ordered PbSi0.5Ge1.5 (space group Cm), at 4 GPa
functional: r²SCAN+SOC
mean atomic volume: 25.9 Å³ per atom

NaAgAu2Se2 (space group C2/m)
functional: HSE06
computed lowest direct bandgap: 2.534 eV

NaGdSe2 (space group R-3m), -0.8% biaxial strain parallel to (0001)
functional: PET-OMat-S (machine-learned potential)
remark: without LO-TO splitting
highest optical phonon frequency at Γ: 182 cm⁻¹

NiAl4Sn (space group P4/mmm)
functional: PET-OMat-S (machine-learned potential)
second-order elastic constant C44: 11.32 GPa
Poisson's ratio νH in the Hill approximation: 0.342
longitudinal wave velocity of the polycrystalline aggregate: 4.997 km/s
transverse elastic wave velocity in the polycrystal: 2.447 km/s
Debye characteristic temperature from elastic data: 306.9 K

ordered Cs1.5Rb0.5LiP (space group Pm), ε = +3% along [100], all other strain components zero
functional: r²SCAN
average nearest-neighbor distance ⟨dNN⟩: 3.056 Å
shortest bond length from Cs to its first coordination sphere: 3.672 Å
distance from cesium to the furthest atom in its first coordination sphere: 4.552 Å

CaO2 (space group Cmcm)
functional: HSE06
mean atomic volume: 14.3 Å³ per atom

MnP-type VS, under +2.25% shear between [001] and [100]
functional: HSE06
softest optical mode frequency at q = 0 (negative if unstable): 166.1 cm⁻¹

ordered BeMgSe1.5Te0.5 (space group R3m), uniaxial strain ε = +1% along [1-100]
functional: PBEsol
remark: doubtful
⟨ε∞⟩: 5.918
isotropically averaged refractive index n(λ → ∞): 2.433

HfVSi2O7 (space group C2), at 3 GPa
functional: HSE06
cell length a: 6.492 Å
length of lattice vector b: 8.456 Å
lattice constant c: 4.690 Å
density: 5.243 g/cm3
average nearest-neighbor distance ⟨dNN⟩: 1.701 Å
shortest bond length from Si to its first coordination sphere: 1.597 Å

NbZrCu2 (space group P4mm)
functional: r²SCAN+SOC
mean atomic volume: 16.2 Å³ per atom

BaCaAg2As2 (space group P-3m1)
functional: optB88-vdW
mean atomic volume: 25.6 Å³ per atom

SrCa2O3 (space group P-3m1), at 3 GPa
functional: LDA
softest optical mode frequency at q = 0 (negative if unstable): 129.7 cm⁻¹
⟨ε∞⟩: 3.920
isotropically averaged refractive index n(λ → ∞): 1.980
double refraction (ne − no): 0.002

CuHg2AlTe4 (space group I-42m)
functional: r²SCAN
density: 6.669 g/cm3
average nearest-neighbor distance ⟨dNN⟩: 2.666 Å
cell length a: 6.267 Å
lattice constant c: 12.71 Å
mean distance between the tellurium site and the 4 closest atoms: 2.730 Å

alpha-cristobalite SiO2 (space group P41212), +2% biaxial strain in the (100) plane, other dimensions held
functional: r²SCANh
computed bandgap energy: 7.04 eV
measured: unstrained SiO2 (hexagonal, P3121): band gap 8.9 eV (direct)

AgCd2AlTe4 (space group I-42m), at 6 GPa
functional: PBEsol
mean atomic volume: 28.8 Å³ per atom

BAl4As4Sb (space group Imm2)
functional: PET-OMAD-S (machine-learned potential)
mean atomic volume: 22.0 Å³ per atom